With hybrid DFT (HSE06), we obtain for the monoclinic gallium(III) sulfide(010) surface (Ga-terminated, with GaS3 beneath, from the bulk band edges) an EA of 3.7 eV.
With hybrid DFT (HSE06), we obtain for a C-on-P substitution (C(P)) in In1 P3 Si1 (space group Pnma) (Wyck. 4c, x/a = 0.13, y/b = 0.25, z/c = 0.1) a (0/−1) defect level above the top of the valence band of 0.02 eV and a (0/−1) defect level below the bottom of the conduction band of 0.49 eV.
With r²SCAN with HSE06 band edges, we obtain for interstitial O (O(i)) in H1 K1 Na2 O2 (space group I4mm) (remark: further charges may be stable) a (0/−2) defect level above the top of the valence band of 2.65 eV and a (0/−2) defect level below the bottom of the conduction band of 1.20 eV.
With DFT (r2SCAN), we obtain for a chemically disordered alloy of AlAs0.923N0.077 (space group F-43m) an average volume per atom of 22 Å3/atom.
With r²SCAN+rVV10, we obtain for wurtzite cadmium sulfide (space group P63mc) an energy above the convex hull of 0.0 meV atom⁻¹, a cohesive energy of 2.99 eV/atom and a ρ_calc of 4.79 g cm⁻³. Experiment gives it a cohesive energy of 131.6 kcal/mol and a density of 4.83 g/cm³ (hexagonal, 293 K).
Calculations on H at an interstitial site (H(i)) in Hf1 O8 Zr3 (space group I-42m) with DD-RSH-CAM yield a (+1/−1) defect level above the top of the valence band of 4.72 eV and a (+1/−1) defect level below the bottom of the conduction band of 2.10 eV.
Calculations on F1 In1 O3 Te1 (space group P21/c) with hybrid DFT (HSE06) yield a calculated E_g (monolayer) of 5.08 eV.
With r²SCAN+rVV10, we obtain for Ba1 Ga1 Sr1 Zn1 (space group R3m) a μ_Ba of 0.09 μB, a μ_Sr of 0.04 μB and a μ_Ga of 0.04 μB.
With DFT (r2SCAN), we obtain for the Au1 O6 Sc3(110) surface (space group P-1) (O-terminated, with O and O beneath) a mean of the two principal surface stresses (tension positive) of 2.2 N/m.
With DD-RSH-CAM, we obtain for a S-on-Cd antisite (S(Cd)) in Be1 Cd1 S2 (space group Pna21) a (+2/+1) defect level above the top of the valence band of 0.27 eV, a (+2/+1) defect level below the bottom of the conduction band of 3.88 eV, a (+1/0) defect level above the top of the valence band of 1.34 eV, a (+1/0) defect level below the bottom of the conduction band of 2.81 eV, a (0/−1) defect level above the top of the valence band of 2.18 eV and a (0/−1) defect level below the bottom of the conduction band of 1.97 eV.
Calculations on a N–Sc defect pair (N(O)–Sc(Hf)) in m-hafnium oxide with DFT (r2SCAN) yield a lowest calculated energy vs. the NN pair (charge -2, separation 4.6 Å) of -0.20 eV and a lowest calculated energy vs. the NN pair (charge -2, separation 4.92 Å) of -0.23 eV.
With r²SCAN+rVV10 with HSE06 band edges, we obtain for a Tm-on-Ca substitution (Tm(Ca)) in anti-K2NiF4-type Ca4Bi2O (Wyckoff 4c, x = 0, y = 0.5, z = 0, in the chemical potential limit that most favors the defect) an energy of formation for net charge +1 with the electron chemical potential at the VBM of -0.65 eV and an energy of formation for net charge 0 with the electron chemical potential at the VBM of 0.77 eV.